Calculated properties

rhombohedral CsIrSe2 (No. 160) by SevenNet-l3i5 (machine-learned potential) (remark: without LO-TO splitting) -> maximum zone-center phonon frequency (no LO-TO splitting) 186 cm^-1
tetragonal HfZrGa (No. 129) by PBEsol -> E_form -0.40 eV per atom
monoclinic In2TeSe (No. 8), uniaxial strain ∥ [010]: +3% by MACE-MPA-0+D3(BJ) (machine-learned potential) (remark: doubtful: it relaxed to a cell whose proportions differ from the given one's by over 8%) -> strain energy per atom 2.761 meV per atom, stress along the uniaxial loading direction (positive for tension) 0.998 GPa
monoclinic Ba2CuAuO4 (No. 12) by SevenNet-l3i5 (machine-learned potential) -> cell volume per atom 18.1 Å3/atom